cubic TiP (Fm-3m) by DFT (r2SCAN) → elastic constant C44 65.92 GPa, Poisson's ratio (Hill average) 0.237, longitudinal speed of sound in a polycrystal 7.901 km/s, transverse speed of sound in a polycrystal 4.639 km/s, elastic Debye temperature 614.5 K
trigonal TiVMoN3 (P3m1) by PET-OMat-S (machine-learned potential) → elastic constant C44 141.7 GPa